Computed values

α-quartz silica, boron dopant on a silicon site adjacent to a magnesium dopant on a silicon site (B<sub>Si</sub>–Mg<sub>Si</sub>), charge -2, spin 1/2, about C1 symmetry, nucleus: O with 1 B at 1.46 Å and 1 Si at 1.59 Å, 2.31 Å from the atom with the most spin by HSE => isotropic ¹⁷O hyperfine constant A<sub>iso</sub> -3.80 MHz, ¹⁷O anisotropic HFCC A<sub>aniso</sub> (A∥ = A<sub>iso</sub> + 2A_aniso) -9.92 MHz, nuclear quadrupole coupling constant of ¹⁷O -5.88 MHz, quadrupole asymmetry parameter 0.39, Voronoi spin population of the atom 0.052 electrons, s-orbital spin population in the atom's PAW sphere 0.001 electrons
monoclinic hafnium oxide, scandium dopant on a hafnium site (Sc<sub>Hf</sub>), charge 0, spin 1/2, about C1 symmetry, nucleus: O with 2 Hf at 2.02 to 2.10 Å and 1 Sc at 2.05 Å, 2.76 Å from the atom with the most spin by DD-PBE0 on HSE06 geometries (remark: a lower, rearranged state exists) => isotropic ¹⁷O hyperfine constant A<sub>iso</sub> -5.95 MHz, ¹⁷O anisotropic HFCC A<sub>aniso</sub> (A∥ = A<sub>iso</sub> + 2A_aniso) -6.30 MHz, nuclear quadrupole coupling constant of ¹⁷O 0.73 MHz, Voronoi spin population of the atom 0.036 electrons